With DFT (r2SCAN), we obtain for Sc4O3 (I4/mmm) (no spin) a crystal density of 4.23 g/cc, a cohesion energy of 6.19 eV per atom and a density of states at the Fermi energy of 0.636 per eV per atom.

Calculations on KS2Y (R-3m) with r²SCAN+rVV10 yield a crystal density of 3.13 g/cc, an energy relative to the most stable decomposition products of -213 meV per atom and a cohesion energy of 5.06 eV per atom.